DFT results

formula & symmetry & case & theory & remark & P 2p binding-energy shift from the defect-free crystal in the initial-state approximation (average of 4 atoms 2.5 Å from the defect center) [eV] & In 3d binding-energy shift from the defect-free crystal in the initial-state approximation (average of 12 atoms 4.2 Å from the defect center) [eV] \\
\hline
zinc-blende InP & F-43m & Zr on In's site, charge +1 & r²SCAN & such values missed their lab check, which had only other elements; one k-point can split like atoms by about 0.3 eV & 0.13 & 0.32 \\